{"compound": "(102)-oriented Cu2C3N3H5I2 surface", "space_group": "#2", "system": "H termination above CN, from the bulk band edges", "method": "r2SCAN+rVV10", "IP [eV]": 4.90}
{"compound": "(10-14)-oriented MnSnF6 surface", "space_group": "#148", "system": "F termination above F, from the bulk band edges", "method": "HSE06", "IP [eV]": 8.89}
{"compound": "(010)-oriented Ga2GeO4 surface", "space_group": "#40", "system": "2 Ga termination above 3 O, from the bulk band edges", "method": "HSE06", "IP [eV]": 6.84}
{"compound": "Sr2CaIrO6", "space_group": "P21/c", "system": "(10-1) surface, ending in O over O and O, from the bulk band edges", "method": "HSE06", "IP [eV]": 6.44}
{"compound": "Mg2TiO4", "space_group": "P4122", "system": "(110) surface, ending in half a plane of Mg over MgTiO3, from the bulk band edges", "method": "HSE06", "IP [eV]": 7.30}
{"compound": "(110)-oriented cubic pyrochlore Ca2Ta2O7 surface", "system": "a half-occupied layer of O termination above a half-occupied layer of CaTa, a half-occupied layer of O and CaTaO3, from the bulk band edges", "method": "HSE06", "IP [eV]": 6.21}
{"compound": "(10-14)-oriented LiTaF6 surface", "space_group": "#148", "system": "a half-occupied layer of F termination above a half-occupied layer of F and LiTaF2, from the bulk band edges", "method": "HSE06", "IP [eV]": 12.08}
{"compound": "BaMgBiF", "space_group": "P4/nmm", "system": "(101) surface, ending in Bi over MgF, from the bulk band edges", "method": "HSE06", "IP [eV]": 4.64}